Computed values

crystal; space group; case; method; result
Li₃Zn; Fm3̄m, #225; -; GGA-PBEsol; "DOS near EF (about ±0.2 eV) 0.455 states/eV per atom; mean Fermi velocity ⟨vF⟩ 7.432 10⁵ m/s; direction-averaged Drude plasma frequency 6.780 eV; directionally averaged resistivity–mean free path product 8.798 10⁻¹⁶ Ω m²"
Ti₆CuSn₂; P6̄2m, #189; -; optB88-vdW; DOS near EF (about ±0.2 eV) 1.146 states/eV per atom
Ba4PtP; P2/m; +0.5% biaxial strain in the (010) plane; r²SCAN; DOS near EF (about ±0.2 eV) 0.626 states/eV per atom
Ga₄N₃Sb; P3m1, #156; on the lattice of Ga4N3As; GGA-PBEsol; DOS near EF (about ±0.2 eV) 0.346 states/eV per atom